DFT results

Compound; Space group; System; experimental value; Method; Result
hexagonal AgSnZr; P-62m; -; -; PBEsol; "shear modulus (Hill average) 44.59 GPa; Young's modulus (Hill average) 118.1 GPa; elastic constant C11 175.9 GPa; elastic constant C12 88.07 GPa; elastic constant C13 86.06 GPa; elastic constant C33 140.7 GPa"
bcc Fe; Im-3m; -1.6% uniaxial strain along [111]; -; LDA; "orbital moment of the most magnetic element 0.055 μB; energy relative to the unstrained cell 3.878 meV/atom; uniaxial stress, positive in tension -7.039 GPa"
tetragonal Cu4IrNi5; P4/mmm; -; -; PET-OMat-S (machine-learned potential); "elastic constant C44 121.6 GPa; Poisson's ratio (Hill average) 0.319; longitudinal speed of sound in a polycrystal 5.253 km/s; transverse speed of sound in a polycrystal 2.711 km/s; elastic Debye temperature 399.4 K"
orthorhombic AgIr4Ni2; Imm2; -; -; PBEsol; energy of formation 0.13 eV/atom
NaAlSiS4; I-4; -; -; HSE06; "lattice constant a 6.139 Å; lattice constant c 8.799 Å; density 2.066 g/cm³; mean distance to the nearest neighbour 2.234 Å"
trigonal Pb3SeTe2; P-3m1; -; -; rev-vdW-DF2; "shear modulus (Hill average) 26.25 GPa; Young's modulus (Hill average) 65.73 GPa; Poisson's ratio (Hill average) 0.252"
rhombohedral C8Hf3Sc5; R-3m; -; -; PBEsol; lowest optical phonon at the zone centre (negative if imaginary) 142.5 cm⁻¹
tetragonal AsGaRh5; P4/mmm; -; -; r2SCAN; density of states within about 0.2 eV of the Fermi level 0.744 states/eV per atom
TiW2NbCo8; P3m1; -; -; r2SCAN; "density 10.87 g/cm³; mean distance to the nearest neighbour 2.463 Å; lattice constant a 4.736 Å; lattice constant c 7.707 Å; mean distance from the Nb site to its 16 nearest neighbours 2.812 Å"
tetragonal FePd2Ti; I4/mmm; -; -; PBEsol+SOC; "density of states within about 0.2 eV of the Fermi level 0.739 states/eV per atom; largest spin moment on one atom 2.620 μB; largest orbital moment on one atom, in size 0.077 μB"
SrAuAs; P-6m2; at 2 GPa; -; r2SCAN; change in volume -3.125 %
monoclinic Bi2IInS4; C2/m; +3% biaxial strain in (001), no Poisson relaxation; -; HSE06; computed band gap 1.82 eV
orthorhombic NiPt; Amm2; uniaxial strain ∥ [001]: +1%; unstrained Pt0.5Ni0.5 (alloy, disordered fcc, Fm-3m): band gap = 0 eV (a metal, no gap); WC; computed band gap 0.00 eV
monoclinic O5TaW; C2/c; keeping the VWO5 lattice; -; r2SCAN; density of states within about 0.4 eV of the Fermi level 0.384 states/eV per atom
orthorhombic Co2FePt5; Imma; -; -; r2SCAN; net moment 1.20 μB/atom
rhombohedral H3Li3MoO3; R3; -; -; PBEsol; "lattice constant a 5.145 Å; lattice constant c 12.82 Å; density 2.845 g/cm³; mean distance to the nearest neighbour 1.873 Å"